DFT results

Q: What does HSE06 hybrid DFT give for C on O's site next to Mg on Hf's site in monoclinic HfO2 [P21/c] (charge +1, spin 1/2, on the O site with 3 Hf at a mean 2.08 Å, about C1 symmetry, nucleus: O with 4 Hf at 2.12 to 2.27 Å and 1 O at 2.42 Å, 2.47 Å from the atom with the most spin)?
A: The ¹⁷O isotropic hyperfine coupling constant is -9.69 MHz, the anisotropic part b of the ¹⁷O hyperfine interaction (A∥ = a_iso + 2b) is -2.94 MHz, the nuclear quadrupole coupling constant of ¹⁷O is -1.00 MHz, the electric field gradient asymmetry parameter is 0.72, the net spin within the atom's Voronoi cell is 0.021 electrons and the spin-up minus spin-down s occupation in the atom's PAW sphere is 0.001 electrons.